Computed values

Calculations on a Ga atom (bonded to 4 O; 3.79 Å from the defect) at an O vacancy holding one H (charge -1; as H on metal; the missing O was bonded to 1 In, 1 Ga and 1 Zn; nearest metals Ga at 1.4 Å, In at 1.7 Å, Zn at 2.2 Å, Zn at 3.3 Å and In at 3.5 Å) in InGaZnO$_4$ with an amorphous structure with HSE06 on r2SCAN geometries (remark: such values missed their lab check; a learned potential made the glass; metals trap two of the electrons, and in HSE06 such forms are almost never as stable as charge +1) yield a quadrupole coupling C_Q of ⁷¹Ga of -9.7 MHz. Calculations on hexagonal ZrB$_2$ in P6/mmm (structure type AlB$_2$, shear plane (10-10), shear direction [0001], other σ$_{ij}$ = 0) with DFT-r2SCAN yield a shortest Zr-B distance (among the unstrained crystal's neighbours, at the highest stress) of 2.33 Å, a longest Zr-B distance (among the unstrained crystal's neighbours, at the highest stress) of 2.96 Å, a shortest B-B distance (among the unstrained crystal's neighbours, at the highest stress) of 1.83 Å and a longest B-B distance (among the unstrained crystal's neighbours, at the highest stress) of 2.11 Å. Calculations on a 180° ferroelectric domain wall lying in the (10-10) plane of wurtzite Zn$_{0.833}$Be$_{0.167}$O (inversion boundary IDB* with zigzag structure, one sample of random alloy disorder on 216 sites) with r2SCAN+rVV10 yield a mean bond length of Zn (inside a domain) of 1.963 Å, a mean bond length of Be (inside a domain) of 1.689 Å, a mean bond length of Zn (at the wall) of 1.960 Å and a mean bond length of Be (at the wall) of 1.680 Å. With DFT-r2SCAN, we obtain for an interstitial Cd solute atom in hydrogen-containing amorphous silicon nitride (SiN:H, 20% H) (charge state +1, averaged over the lowest-energy site in each cell) (remark: this method missed its lab check; the glass is a bond-switching model; the guest binds to a flaw of the glass in some cells) a distance from Cd to its nearest atom of 2.23 Å. With r2SCAN-D4//rev-vdW-DF2, we obtain for solid Sb4O6 (SMILES [O]1[Sb]2[O][Sb]3[O][Sb]1[O][Sb]([O]2)[O]3) (molecular crystal, space group Fd-3m, 2 formula units per primitive cell) (remark: the same calculation in rev-vdW-DF2 missed its lab check on differences between like compounds; melting and decomposition are ignored) a log10 of the vapor pressure in Pa (25 °C) of -21.9, a log10 of the vapor pressure in Pa (550 °C) of 1.5, a log10 of the vapor pressure in Pa (600 °C) of 2.3, a log10 of the vapor pressure in Pa (650 °C) of 2.9 and a sublimation temperature at a vapor pressure of 1 Torr of 864 K. With PBEsol on r2SCAN+rVV10 geometries, we obtain for a free-standing (010) film of 2 cation layers cut from polar orthorhombic (Pca21) Hf0.5Zr0.5O2 (polar axis c, Hf and Zr in alternate planes, with 2 × (O replaced by 2 F) on each face per 27 Å² cell) (remark: not checked against measurements; it may have no barrier to the lower form; only metastable) a surface energy (mean of both faces, relative to the crystal and free HF and H2O at 0 K) of -0.86 J/m2, an energy relative to the bulk monoclinic (P21/c) phase and free HF and H2O at 0 K of -654.8 meV per cation and a magnitude of the difference between its faces' vacuum levels of 0.00 eV. Calculations on mitrofanovite Pt$_3$Te$_4$ (r2SCAN-relaxed structure) with DFT-HSE06 (remark: without dispersion, so weakly bound layers or chains may lie too far apart) yield a ballistic conductance per area (across the (0001) plane) of 0.218 ×10¹⁵ S/m², a ballistic conductance per area (across the (10-10) plane) of 0.401 ×10¹⁵ S/m², a ballistic conductance per area (across the (11-20) plane) of 0.393 ×10¹⁵ S/m² and a ballistic conductance per area (across the (10-11) plane) of 0.403 ×10¹⁵ S/m². With ωB97M-V//ωB97X-D3(BJ), we obtain for the gas-phase dissociative electron attachment e⁻ + MoCp(CO)2(NO) → MoCp(CO)2⁻ + NO (remark: not checked against measurements) a thermochemical threshold energy at 0 K of 1.63 eV.